DFT results

Calculations on gallium nitride (under biaxial strain of +3.6% in the (0001) plane, other dimensions fixed) with Stillinger-Weber (force field) yield an energy relative to the unstrained cell of 43.93 meV/atom and a mean in-plane stress, positive in tension of 16.02 GPa.
Calculations on NiAs2O6 [P-31m] (+2% biaxial strain in the (0001) plane, other dimensions held) with MACE-MPA-0 (machine-learned potential) yield an energy relative to the unstrained cell of 11.84 meV/atom and a mean in-plane stress, positive in tension of 8.802 GPa.
With vdW-DF-cx, we obtain for hexagonal molybdenum ditelluride (under uniaxial strain of +2% in the [11-20] direction) an energy relative to the unstrained cell of 3.483 meV/atom and a uniaxial stress, positive in tension of 2.188 GPa.
With PBE, we obtain for marcasite iron disulfide (+1.6% axial strain along [001] at fixed cross-section) an energy relative to the unstrained cell of 2.997 meV/atom and a uniaxial stress, positive in tension of 4.616 GPa.
Calculations on a 2D sheet of PtPdSe2S2 (uniaxial strain of +1.5% parallel to the shortest primitive vector) with PBE yield an energy relative to the unstrained cell of 1.722 meV/atom and a uniaxial stress, positive in tension of 0.787 N/m.
With PET-MAD-S 1.6 (machine-learned potential), we obtain for Ru2CuAl6 [No. 12] (strained +1.5% in shear between [010] and [100]) an energy relative to the unstrained cell of 1.161 meV/atom and a shear stress of 1.822 GPa.
Calculations on MoWO6 [Amm2] (-1.6% biaxial strain in the (001) plane) with PBE yield an energy relative to the unstrained cell of 6.161 meV/atom and a mean in-plane stress, positive in tension of -4.245 GPa.
Calculations on CoPd [P-6m2] (+1.5% uniaxial strain along [0001]) with EAM (force field) yield an energy relative to the unstrained cell of 1.627 meV/atom and a uniaxial stress, positive in tension of 2.645 GPa.
With PBEsol, we obtain for zinc silicon nitride [No. 156] (under uniaxial strain of -0.8% in the [1-100] direction) an energy relative to the unstrained cell of 0.577 meV/atom and a uniaxial stress, positive in tension of -2.110 GPa.
With RPBE+D3, we obtain for ordered GaTe0.25Se0.75 [No. 156] ((0001)-plane biaxial strain: -2%) an energy relative to the unstrained cell of 7.172 meV/atom and a mean in-plane stress, positive in tension of -2.151 GPa.
Calculations on a sheet of TiPtSe2Te2 (+2% uniaxial strain along a shortest lattice vector) with PET-OMAD-S (machine-learned potential) yield an energy relative to the unstrained cell of 2.083 meV/atom and a uniaxial stress, positive in tension of 0.913 N/m.
Calculations on ordered Cd0.5Zn0.5S [No. 115] (under uniaxial strain of -4.5% in the [100] direction) with PBE+D3 yield an energy relative to the unstrained cell of 10.67 meV/atom and a uniaxial stress, positive in tension of -3.398 GPa.
Calculations on LiGaAsCl [No. 24] ((010)-plane biaxial strain: +1%) with PET-MAD-S 1.6+D3(BJ) (machine-learned potential) yield an energy relative to the unstrained cell of 0.685 meV/atom and a mean in-plane stress, positive in tension of 0.479 GPa.
Calculations on LiNbO3 [Pna21] (+2.4% biaxial strain in the (001) plane, other dimensions held) with MACE-MPA-0+D3(BJ) (machine-learned potential) yield an energy relative to the unstrained cell of 8.575 meV/atom and a mean in-plane stress, positive in tension of 5.203 GPa.
With SevenNet-0 (machine-learned potential), we obtain for K3Cu3As2 [No. 166] ((0001)-plane biaxial strain: -1.5%) an energy relative to the unstrained cell of 1.248 meV/atom and a mean in-plane stress, positive in tension of -0.538 GPa.
Calculations on ordered Sn0.5Si0.5C [No. 115] (under biaxial strain of +3% in the (110) plane, other dimensions fixed) with PBE+D3 (remark: doubtful) yield an energy relative to the unstrained cell of 27.51 meV/atom and a mean in-plane stress, positive in tension of 10.61 GPa.
With GFN1-xTB (tight binding), we obtain for RuCo2NiSi8 [No. 160] (under uniaxial strain of -2% in the [0001] direction) an energy relative to the unstrained cell of 1.738 meV/atom and a uniaxial stress, positive in tension of -1.952 GPa.
With SevenNet-l3i5 (machine-learned potential), we obtain for CoNiO2 [No. 10] ((001)-plane biaxial strain: -2.4%) (remark: doubtful: it relaxed to a cell whose proportions differ from the given one's by over 8%) an energy relative to the unstrained cell of 10.43 meV/atom and a mean in-plane stress, positive in tension of -7.767 GPa.
With PET-MAD-S 1.6 (machine-learned potential), we obtain for Ga2Al5P2As5 [No. 160] (under uniaxial strain of -4.5% in the [1-100] direction) an energy relative to the unstrained cell of 15.85 meV/atom and a uniaxial stress, positive in tension of -5.047 GPa.
With SevenNet-l3i5 (machine-learned potential), we obtain for YFe2 [No. 194] ((0001)-plane biaxial strain: +1.5%) an energy relative to the unstrained cell of 3.018 meV/atom and a mean in-plane stress, positive in tension of 1.986 GPa.
Calculations on fcc scandium dihydride (under biaxial strain of +3% in the (001) plane, other dimensions fixed) with PET-OMAD-S (machine-learned potential) yield an energy relative to the unstrained cell of 10.19 meV/atom and a mean in-plane stress, positive in tension of 5.916 GPa.
With PET-MAD-S 1.6 (machine-learned potential), we obtain for PtPdSi2 [No. 26] (under uniaxial strain of -2% in the [001] direction) an energy relative to the unstrained cell of 2.860 meV/atom and a uniaxial stress, positive in tension of -3.120 GPa.
Calculations on In6Ga2Te3Se5 [Pm] (-1% biaxial strain in the (001) plane) with MACE-MPA-0+D3(BJ) (machine-learned potential) yield an energy relative to the unstrained cell of 1.383 meV/atom and a mean in-plane stress, positive in tension of -0.745 GPa.
With MACE-MPA-0 (machine-learned potential), we obtain for RhCo [No. 187] ((11-20)-plane biaxial strain: +1.5%) an energy relative to the unstrained cell of 7.581 meV/atom and a mean in-plane stress, positive in tension of 6.152 GPa.